Computed values

TaV2W3 (space group P4/mmm) | r²SCAN | bulk modulus 256 GPa
triclinic Sr2MgZn2Sn2(PO4)4 (space group P1, no. 1) | r²SCAN | bulk modulus 47 GPa
triclinic K2Au2SnS4 (space group P-1, no. 2) | r²SCAN+rVV10 | bulk modulus 23 GPa
triclinic Co3(SeO3)3·H2O (space group P-1, no. 2) | r²SCAN+U | bulk modulus 41 GPa
orthorhombic Cr2FeC2 (space group Cmcm, no. 63) | r²SCAN | bulk modulus 199 GPa
monoclinic C5H4AgN2O6Re (space group P21/c, no. 14) | r²SCAN+rVV10 | bulk modulus 21 GPa
hexagonal CaNi3Si2 (space group P6/mmm, no. 191) | r²SCAN | bulk modulus 141 GPa
CaNi5Zn7 (space group Imm2) | r²SCAN | bulk modulus 121 GPa